Simulation summary

Within GGA-PBEsol, a (010)-oriented Al₂Ti₂CN surface in Imm2, no. 44 (8.3 Å slab) is found to have a surface energy of 1.30 J m⁻². Within GGA-PBEsol, a (110)-oriented ordered Ta₀.₅Nb₀.₅Ru surface in P4/mmm, no. 123 (6.5 Å slab) (remark: doubtful: it includes the strain energy of another functional's geometry) is found to have a surface energy of 2.73 J m⁻². a (010)-oriented ordered WGe₀.₅Si₁.₅ surface in Amm2, no. 38 (6.9 Å slab) was studied in r²SCAN, where its surface energy equals 2.24 J m⁻². The (11-20) surface of Si2CGe in P3m1 (3.4 Å film) was studied in PET-OMAD-S (machine-learned potential), where its surface energy equals 0.63 J m⁻². The (111) surface of L12 Fe3Ga in Pm-3m (4.2 Å film) was studied in GGA-PBEsol, where its surface energy equals 2.14 J m⁻². Within GGA-PBEsol, the (11-20) surface of MnSb in P63/mmc (8.0 Å film) is found to have a surface energy of 1.15 J m⁻². Within rigid-ion Morse (force field), a (010)-oriented monoclinic ZrO₂ surface (5.2 Å slab) is found to have a surface energy of 3.77 J m⁻². Experimentally, ZrO2 (monoclinic, P21/c) has a mean surface energy of 1.9 J/m² (surface enthalpy, derived from calorimetric data). a (110)-oriented NbC surface in F4̄3m, no. 216 (8.5 Å slab) was studied in GGA-PBE (remark: doubtful: it includes the strain energy of another functional's geometry), where its surface energy equals 1.95 J m⁻². Measurements on NbC (Fm-3m) find a mean surface energy of 2.35 J/m². Within MACE-MPA-0 (machine-learned potential), a (101̄0)-oriented TlYMg surface in P6̄2m, no. 189 (19.6 Å slab) is found to have a surface energy of 1.02 J m⁻². a (100)-oriented ordered W₀.₅Mo₀.₅Si₂ surface in C2/m, no. 12 (3.9 Å slab) was studied in GGA-PBEsol, where its surface energy equals 2.65 J m⁻². Within GGA-PBEsol, a (100)-oriented PdCoSi₂ surface in P2₁, no. 4 (9.2 Å slab) is found to have a surface energy of 1.12 J m⁻². a (101̄0)-oriented TaGeC₂ surface in P6₃mc, no. 186 (11.3 Å slab) was studied in r2SCAN+rVV10 (remark: doubtful: it includes the strain energy of another functional's geometry), where its surface energy equals 1.91 J m⁻². a (100)-oriented CuLaOS surface in P4/nmm, no. 129 (3.9 Å slab) was studied in SevenNet-l3i5 (machine-learned potential), where its surface energy equals 0.60 J m⁻². Within revTPSS, a (0001)-oriented quartz-type GeO₂ surface (7.6 Å slab) (remark: doubtful: it includes the strain energy of another functional's geometry) is found to have a surface energy of 0.83 J m⁻². a (010)-oriented SnInAg surface in Amm2, no. 38 (5.2 Å slab) was studied in GGA-PBEsol, where its surface energy equals 0.65 J m⁻². a (110)-oriented NaCl-type LaSe surface (10.6 Å slab) was studied in MACE-MPA-0 (machine-learned potential), where its surface energy equals 0.84 J m⁻².